Computed values

We ran r2SCAN+rVV10 on the (001) surface plane of manganese tin selenide (MnSn5Se6) (C2/m, monoclinic) (terminated by a half-occupied layer of Sn, with Se beneath) and found that its moment within spheres of topmost atoms (Mn) is 4.36 μB.
We ran r2SCAN+U on the (100) surface plane of potassium sodium molybdenum fluoride (K2NaMoF6) (Fm-3m, cubic) (terminated by a half-occupied layer of K2F2, with NaMoF4 beneath) and found that its moment within spheres of topmost atoms (Mo) is 1.72 μB.
We ran r2SCAN on rocksalt chromium(III) nitride(111) surface (Fm-3m, cubic) (terminated by a half-occupied layer of Cr, with N beneath) and found that its moment within spheres of topmost atoms (Cr) is 1.94 μB.
When the (110) surface plane of iron vanadium oxide (FeV2O4) (I4_1/a, tetragonal) (terminated by a half-occupied layer of Fe, with V2O4 beneath) is calculated with r2SCAN+U, the moment within spheres of topmost atoms (Fe) is 3.16 μB and the moment within spheres of topmost atoms (V) is 1.48 μB.
We ran r2SCAN on the (110) surface plane of Fe4Ir intermetallic (I4/m, tetragonal) (Fe-terminated, with Fe and Ir beneath) and found that its moment within spheres of topmost atoms (Fe) is 3.26 μB and its moment within spheres of topmost atoms (Ir) is 0.81 μB.
We ran r2SCAN+U on the (010) surface plane of yttrium nickel manganite (Y2NiMnO6) (P2_1/c, monoclinic) (O-terminated, with O and Y beneath) and found that its moment within spheres of topmost atoms (Ni) is 1.62 μB and its moment within spheres of topmost atoms (Mn) is 2.59 μB.
We ran r2SCAN on KYbB4H16(010) surface (C2/c, monoclinic) (terminated by 2 H, with 2 H, a half-occupied layer of H, 2 B and 2 H beneath) and found that its moment within spheres of topmost atoms (Yb) is 0.90 μB.
We ran r2SCAN+rVV10 on the (100) surface plane of rubidium plutonium chloride (Rb2PuCl5) (Pnma, orthorhombic) (Cl-terminated, with Cl and 2 Rb beneath) and found that its moment within spheres of topmost atoms (Pu) is 4.70 μB.
We ran r2SCAN+U on the (110) surface plane of zinc vanadium oxide (ZnV3O8) (Iba2, orthorhombic) (O-terminated, with O and 2 O beneath) and found that its moment within spheres of topmost atoms (V) is 0.03 μB.
When the (130) surface plane of barium calcium iridium oxide (Ba3CaIr2O9) (C2/c, monoclinic) (terminated by 3 O, with Ba3CaIr2O3 beneath) is calculated with r2SCAN, the moment within spheres of topmost atoms (Ir) is 0.48 μB.
When ThCr2Si2-type Co2PrP2(001) surface (terminated by a half-occupied layer of Pr, with P beneath) is calculated with r2SCAN (remark: 4f moments left out), the moment within spheres of topmost atoms (Co) is 0.78 μB.
We ran r2SCAN on the (100) surface of monoclinic wolframite-type CuWO4 (P2/c) (ending in half a plane of Cu over O) and found that its moment within spheres of topmost atoms (Cu) is 0.63 μB.
We ran r2SCAN on orthorhombic gadolinium scandium oxide(100) surface (terminated by 2 O, with GdO beneath) and found that its moment within spheres of topmost atoms (Gd) is 6.81 μB.
We ran r2SCAN on the (001) surface plane of barium tantalum oxide (Ba2TaO5) (Pnma, orthorhombic) (Ba-terminated, with O beneath) and found that its moment within spheres of topmost atoms (O) is 0.37 μB.
We ran r2SCAN on the (001) surface plane of ytterbium iron germanide (YbFe2Ge2) (I4/mmm, tetragonal) (terminated by a half-occupied layer of Yb, with Ge beneath) and found that its moment within spheres of topmost atoms (Fe) is 2.74 μB.
We ran r2SCAN on zincblende manganese monoselenide(100) surface (F-43m, cubic) (terminated by a half-occupied layer of Mn, with Se beneath) and found that its moment within spheres of topmost atoms (Mn) is 4.07 μB.
We ran r2SCAN+U on NiCaP2O7(101) surface (P-1, triclinic) (O-terminated, with Ni beneath) and found that its moment within spheres of topmost atoms (Ni) is 1.68 μB.
When the (111) surface plane of europium gold germanide (Eu2AuGe3) (Fmmm, orthorhombic) (terminated by 2 Ge, with 2 Eu beneath) is calculated with r2SCAN, the moment within spheres of topmost atoms (Eu) is 6.81 μB.
When Heusler InMnNi2(110) surface (InMnNi2-terminated, with InMnNi2 beneath) is calculated with r2SCAN, the moment within spheres of topmost atoms (Ni) is 0.51 μB and the moment within spheres of topmost atoms (Mn) is 4.07 μB.
When the (100) surface plane of cesium europium tribromide (CsEuBr3) (Pnma, orthorhombic) (terminated by 2 Br, with Cs beneath) is calculated with r2SCAN+rVV10, the moment within spheres of topmost atoms (Eu) is 6.88 μB.
We ran r2SCAN+U on the (001) surface plane of barium tungsten oxide (Ba2W3O10) (C2/m, monoclinic) (terminated by a half-occupied layer of O, with WO2 beneath) and found that its moment within spheres of topmost atoms (W) is 0.00 μB.
When Gd2OSe2(100) surface (Pnma, orthorhombic) (Se-terminated, with Gd beneath) is calculated with r2SCAN, the moment within spheres of topmost atoms (Gd) is 6.80 μB.
When the (100) surface plane of rubidium chromium iodide (RbCrI3) (C2/c, monoclinic) (I-terminated, with Rb beneath) is calculated with r2SCAN+U+rVV10, the moment within spheres of topmost atoms (Cr) is 3.73 μB.
We ran r2SCAN+U on the (010) surface of SrCrF6 (C2/m) (ending in 2 F over SrCrF2) and found that its moment within spheres of topmost atoms (Cr) is 1.60 μB.